Computed values

Ba$_{2}$HgPSb (010) (P2$_{1}$/m, no. 11), 11.7 Å thick film by HISS+SOC => IP 4.01 eV
MgCd$_{2}$ZnS$_{4}$ (11$\bar{2}$0) (R3m, no. 160), 10.0 Å thick film by WC => IP 6.02 eV
Ra$_{2}$TeF$_{2}$ (101) (I4/mmm, no. 139), 8.5 Å thick film by HLE16 => IP 3.21 eV
CaLaPTe (R3m), (11-20) surface, 15.1 Å film by HSE06 => IP 4.29 eV
InGa4N2As3 (R3m), (11-20) surface, 3.7 Å film by N12 => IP 5.14 eV
K$_{2}$IrBr$_{6}$ (001) (C2/m, no. 12), 11.9 Å thick film by HSE06 => IP 6.60 eV
Rb$_{2}$TeO$_{2}$F$_{4}$ (110) (C2/m, no. 12), 10.4 Å thick film by PBEsol => IP 5.81 eV
Ga2SeS (Cm), sheet, 2 layers by TASK (remark: doubtful) => IP 5.82 eV